First-principles data

We ran CCSD(T)//ωB97X-D3(BJ) on the gas-phase dissociative ionization e⁻ + ZnH(SH) → Zn(SH) + H⁺ + 2 e⁻ (remark: not checked against measurements) and found that its thermodynamic threshold energy at 0 K is 16.97 eV.
When the gas-phase dissociative electron attachment e⁻ + GeCl2(NCMe) → GeCl(NCMe) + Cl⁻ (NCMe: acetonitrile) is calculated with PBE0-D3(BJ)//ωB97X-D3(BJ) (remark: not checked against measurements), the thermodynamic threshold energy at 0 K is 0.44 eV.
We ran PBE0-D3(BJ)//ωB97X-D3(BJ) on the gas-phase dissociative electron attachment e⁻ + HfF(NMe2)3 → HfF(NMe2)2 + NMe2⁻ (remark: not checked against measurements) and found that its thermodynamic threshold energy at 0 K is 3.52 eV.
We ran CCSD(T)//ωB97X-D3(BJ) on CuCl⁻ formation through loss of neutral C$_2$H$_4$ in DEA to gaseous CuCl(C$_2$H$_4$) (remark: not checked against measurements) and found that its thermodynamic threshold energy at 0 K is 0.47 eV.
When dissociative electron ionisation of an isolated SeOCl molecule into SeCl⁺, atomic oxygen and 2 outgoing electrons is calculated with ωB97M-V//ωB97X-D3(BJ) (remark: not checked against measurements), the thermodynamic threshold energy at 0 K is 13.17 eV.
We ran ωB97M-V//ωB97X-D3(BJ) on the gas-phase dissociative electron attachment e⁻ + AlCl2(OEt) → AlCl(OEt) + Cl⁻ (remark: not checked against measurements) and found that its thermodynamic threshold energy at 0 K is 1.53 eV.
We ran CCSD(T)//ωB97X-D3(BJ) on the gas-phase dissociative electron attachment e⁻ + HfH(vinyl)3 → Hf(vinyl)3⁻ + H (remark: not checked against measurements) and found that its thermodynamic threshold energy at 0 K is 2.86 eV.
We ran B2GP-PLYP-D3(BJ)//ωB97X-D3(BJ) on RuH$_2$⁻ formation through loss of neutral CO in DEA to gaseous RuH$_2$(CO) (remark: not checked against measurements) and found that its thermodynamic threshold energy at 0 K is 1.74 eV.
When the gas-phase ion-pair formation e⁻ + AlMe2(NHMe) → AlMe(NHMe)⁺ + CH3⁻ + e⁻ is calculated with r²SCAN-D4//ωB97X-D3(BJ) (remark: not checked against measurements), the thermodynamic threshold energy at 0 K is 9.86 eV.
We ran ωB97M-V//ωB97X-D3(BJ) on the gas-phase dissociative electron attachment e⁻ + Mo(NtBu)F2 → Mo(NtBu)F⁻ + F (remark: not checked against measurements) and found that its thermodynamic threshold energy at 0 K is 4.15 eV.
We ran CCSD(T)//ωB97X-D3(BJ) on the reaction RuCl2(NH2)(g) + e⁻ → RuCl2(g) + NH2⁺(g) + 2e⁻ (remark: not checked against measurements; a large triples correction) and found that its thermodynamic threshold energy at 0 K is 13.32 eV.
When electron-attachment-induced dissociation of gaseous NiCl into Ni⁻ and a neutral chlorine atom is calculated with r²SCAN-D4//ωB97X-D3(BJ) (remark: not checked against measurements; the double hybrid and the other functionals disagree), the thermodynamic threshold energy at 0 K is 2.82 eV.